trigonal Rh-Co-Ni compound RhCo2Ni (11-20) (P3m1), 6.4 Å thick film by DFT-HSE06 => net spin moment 1.48 μB/atom